Calculated properties

With rVV10, we obtain for Br4F4Pb3Sn in Cm (remark: doubtful) a reciprocal of the direction-averaged inverse hole effective mass of 0.451 mₑ.